formula  symmetry  system  method  remark  result
BaGe5  Imma  (110) surface, 4.2 Å film  WC  -  density of electronic states g(E) within roughly 0.2 eV on either side of the Fermi level 0.279 states/eV per atom
TiSi2  -  thin (001)-oriented layer, ~11 Å thick  DFT (PBE)  -  density of electronic states g(E) within roughly 0.2 eV on either side of the Fermi level 0.556 states/eV per atom
TaTiC2  P4/mmm  (110) surface, 10.9 Å film  revPBE  -  density of electronic states g(E) within roughly 0.2 eV on either side of the Fermi level 0.316 states/eV per atom
(100) AuCu2Sn surface  Ama2  t_film = 4.3 Å  PBE+rVV10L  -  density of electronic states g(E) within roughly 0.2 eV on either side of the Fermi level 0.401 states/eV per atom
ZnAl2  P-3m1  -  DFT (PBE)  -  density of electronic states g(E) within roughly 0.2 eV on either side of the Fermi level 0.339 states/eV per atom; average electron speed at the Fermi level 13.23 10⁵ m/s
TaW2  -  thin (001)-oriented layer, ~14 Å thick ({110} of the parent cubic lattice)  AM05  -  density of electronic states g(E) within roughly 0.2 eV on either side of the Fermi level 0.595 states/eV per atom
LaTe3  Cmcm  sheet, 2 layers  PBEsol+D3(BJ)  doubtful  density of electronic states g(E) within roughly 0.2 eV on either side of the Fermi level 0.262 states/eV per atom
CaPd2P2  I4/mmm  (100) surface, 6.2 Å film  r2SCAN+rVV10  doubtful  density of electronic states g(E) within roughly 0.2 eV on either side of the Fermi level 0.364 states/eV per atom